Formula, Symmetry, Method, Magnetisation [T], Spin polarisation at Fermi level [%]
Co13Rh3, No. 187, r²SCAN, 1.73, -57